DFT results

orthorhombic intermetallic La2PdIrMg4 (Amm2, No. 38) / PBEsol / θD from elastic constants 252.7 K
orthorhombic ordered Cs0.2Rb0.8I (Immm, No. 71) / HSE12s / θD from elastic constants 105.7 K
rhombohedral intermetallic LaNiCu2 (R-3m, No. 166) / PBEsol / θD from elastic constants 215.0 K
tetragonal intermetallic ZrGaTl2 (I4/mmm, No. 139) / PBEsol / θD from elastic constants 242.4 K
tetragonal intermetallic CdZr2Al (P4/mmm, No. 123) / LDA / θD from elastic constants 321.1 K
hexagonal WS2O (P6/mmm, No. 191) / PBEsol / θD from elastic constants 424.9 K
orthorhombic sodium aluminum hydride NaAlH4 (Cmcm, No. 63) / GAM / θD from elastic constants 354.1 K
orthorhombic intermetallic Pt2Cu3Ag3 (Fmmm, No. 69) / PET-OMAD-S (machine-learned potential) / θD from elastic constants 271.5 K
rhombohedral cesium rubidium bismuth fluoride CsRb2BiF6 (R3, No. 146) / PBEsol+D3 / θD from elastic constants 158.7 K
Mg4SiGeO8 (P3m1) / MACE-MPA-0 (machine-learned potential) / θD from elastic constants 602.5 K
rhombohedral Ca2OS (R-3m, No. 166) / LDA / θD from elastic constants 544.6 K
rhombohedral ordered Cd0.6Mg0.4S0.6Se0.4 (R3m, No. 160) / PBEsol / θD from elastic constants 226.2 K
rhombohedral hafnium indium sulfide Hf2InS (R3m, No. 160) / PBEsol / θD from elastic constants 267.8 K
orthorhombic intermetallic CaMgSn (Pnma, No. 62) / r²SCAN / θD from elastic constants 328.5 K
HfTiNi6 (Cmmm) / PBEsol / θD from elastic constants 424.5 K
orthorhombic intermetallic Rh2PtCu3 (Amm2, No. 38) / PBEsol / θD from elastic constants 355.9 K
hexagonal cesium sodium sulfide CsNaS (P-6m2, No. 187) / PBEsol / θD from elastic constants 183.6 K
orthorhombic ordered In0.2Ga0.8As0.4Sb0.6 (Imm2, No. 44) / MACE-MPA-0+D3(BJ) (machine-learned potential) / θD from elastic constants 234.1 K
cubic intermetallic VPd3 (Pm-3m, No. 221) / optB88-vdW / θD from elastic constants 379.1 K
Rb4MgP2 (R-3m) / HSE06 / θD from elastic constants 158.4 K
rhombohedral CdSiF6 (R-3, No. 148) / HSE03 / θD from elastic constants 312.9 K
Ru4PtNi (Cmmm) / PBEsol / θD from elastic constants 491.6 K
orthorhombic barium copper platinum germanide Ba2CuPtGe6 (Amm2, No. 38) / PBEsol / θD from elastic constants 290.1 K
orthorhombic HgBe3S2Se2 (Cmm2, No. 35) / PBEsol / θD from elastic constants 336.8 K